First-principles data

r²SCAN gives Sr2LuSbO6 [Fm-3m] an ε$_∞$ of 3.74, a minimum optical phonon frequency at q = 0 of -163 1/cm and a wavenumber of the highest vibrational mode at the Brillouin zone center with TO–LO splitting of 821 1/cm.
PBEsol gives NaMgCl3 [R-3] an ε$_∞$ of 2.75, a minimum optical phonon frequency at q = 0 of 90 1/cm, a wavenumber of the highest vibrational mode at the Brillouin zone center with TO–LO splitting of 360 1/cm and an average polar-mode frequency ⟨ω⟩ of 160 1/cm.
r²SCAN predicts that TaO$_2$(ClO$_2$) [#5] has an ε$_∞$ of 4.02.
r²SCAN gives Rb2TeI2Br4 [I4/m] an ε$_∞$ of 4.29.